Simulation summary

Ga/Mo(110) (single adatom) / r2SCAN+rVV10 / d_TS(ad–Mo), shortest, lowest-barrier hop 2.54 Å / adatom z coordinate at the saddle point of the easiest hop, with the clean surface's topmost atom at z = 0 2.04 Å / net Bader charge at the saddle point of the lowest-energy hopping path -0.07 e / absolute Hirshfeld spin moment of the adatom at the saddle point of the easiest hop 0.00 Bohr magnetons